Simulation summary

Formula & Symmetry & Case & Functional & Remark & Result \\
\hline
Sc$_{2}$Os$_{3}$Co & R-3m & - & MACE-MPA-0 (machine-learned potential) & - & volume 16.1 Å^3/atom \\
Zr$_{2}$PdPtCu$_{2}$In$_{2}$ & P-4m2 & 1 + 1 superlattice & AM05 & - & calculated band gap 0.00 eV \\
MnCrB$_{4}$ & P6/mmm & 2 + 2 superlattice & HSE06 & - & net magnetic moment μ 0.82 μB/atom \\
Rb$_{2}$Pt$_{3}$Se$_{4}$ & Fmmm & - & PBEsol & - & volume 27.0 Å^3/atom \\
Al$_{3}$BiTe$_{2}$ & I4/mmm & - & SCAN & - & electronic density of states near the Fermi level (within about 0.4 eV) 0.316 states/eV per atom \\
IrRh$_{2}$Ga$_{3}$ & P4/mmm & - & PBEsol & - & electronic density of states near the Fermi level (within about 0.4 eV) 0.419 states/eV per atom; G$_{VRH}$ 68.79 GPa; E$_{Hill}$ 187.1 GPa; second-order elastic constant C$_{11}$ 304.3 GPa; second-order elastic constant C$_{12}$ 181.2 GPa; second-order elastic constant C$_{13}$ 184.2 GPa \\
ordered Mg$_{0.75}$Zn$_{0.25}$Se$_{0.5}$Te$_{0.5}$ & Pmm2 & - & r²SCAN & doubtful & direction-averaged hole mass m$_{h}$ (harmonic mean) 0.447 m_0 \\
FeCo$_{4}$ZnGa$_{2}$ & P4/mmm & - & HSE06 & - & net magnetic moment μ 0.98 μB/atom \\
ordered YAgSi$_{0.5}$Ge$_{0.5}$ & P-3m1 & 2 + 2 superlattice & PET-MAD-S 1.6 (machine-learned potential) & - & G$_{VRH}$ 46.45 GPa; E$_{Hill}$ 117.5 GPa; Poisson's ratio ν$_{H}$ in the Hill approximation 0.265; polycrystalline longitudinal elastic wave velocity v$_{l}$ 4.723 km/s; aggregate shear-wave velocity V$_{S}$ 2.670 km/s; θ$_{D}$ from the mean sound velocity 320.5 K \\
rutile NbO2 & P42/mnm & - & PBEsol & - & electronic density of states near the Fermi level (within about 0.4 eV) 0.470 states/eV per atom \\
RuWCo$_{2}$ & Pmm2 & 3 + 3 superlattice & PBEsol & - & formation energy 0.02 eV atom⁻¹ \\
Tl2Al2P2SbAs & Pmm2 & 1 + 1 superlattice & PBEsol & - & formation energy -0.02 eV atom⁻¹ \\
NbRu$_{2}$Ti & P4/mmm & - & revTPSS & - & electronic density of states near the Fermi level (within about 0.4 eV) 1.117 states/eV per atom \\
Cd2MgSe2Te & Imm2 & - & EV93 & - & conduction-band effective mass 0.16 m_0 \\
MgYAu$_{2}$Zn$_{2}$ & P-3m1 & - & PBEsol & - & electronic density of states near the Fermi level (within about 0.4 eV) 0.463 states/eV per atom \\
Pd2AuZn & P4/mmm & - & v2-sregTM & - & electronic density of states near the Fermi level (within about 0.4 eV) 0.510 states/eV per atom \\
Pt$_{2}$Co$_{3}$Cu$_{3}$ & R-3m & 1 + 1 superlattice & vdW-DF-cx & - & net magnetic moment μ 0.70 μB/atom \\
HfZrGe2 & Pmc21 & 2 + 2 superlattice & PBEsol & - & formation energy -0.82 eV atom⁻¹ \\
Ti$_{2}$CuZn$_{3}$ & R-3m & - & HSE06 & - & formation energy -0.21 eV atom⁻¹ \\
ordered Cd$_{0.5}$Hg$_{0.5}$Se & P4/nmm & 2 + 2 superlattice & r²SCAN & - & volume 23.5 Å^3/atom \\
Rb$_{2}$K$_{2}$ZnCdPbSn & Cm & 2 + 2 superlattice & HSE06 & - & average distance from K to its 15 nearest neighbors 4.097 Å; average distance from Rb to its 15 nearest neighbors 4.144 Å \\
Ba$_{2}$CaMgPb$_{2}$ & Pmc2$_{1}$ & 1 + 1 superlattice & r²SCAN & - & volume 36.2 Å^3/atom \\
BaLaLuO2 & Pmmn & 2 + 2 superlattice & SOGGA & - & formation energy -2.22 eV atom⁻¹ \\
RbBaP & F-43m & - & HSE06 & - & conduction-band effective mass 0.26 m_0 \\